Computed values

DFT-PBEsol gives Ti2CGe (space group P63/mmc) (on the lattice of Ti2CS) a basal-plane resistivity due to electron-phonon scattering at room temperature of 34.95 uOhm cm, a phonon contribution to the c-axis resistivity at room temperature of 29.08 uOhm cm, an EPC constant λ of 0.598 and an electron mean free path λ (300 K) of 3.701 nm. Measurements on unstrained Ti2CGe (211 MAX phase, P63/mmc) find a resistivity of 30 μΩ cm (300 K).

DFT-PBEsol gives ordered W₀.₇₅Mo₀.₂₅ (space group P4₂/mmc) a basal-plane resistivity due to electron-phonon scattering at room temperature of 15.29 uOhm cm, a phonon contribution to the c-axis resistivity at room temperature of 14.80 uOhm cm, an EPC constant λ of 0.289 and an electron mean free path λ (300 K) of 9.747 nm.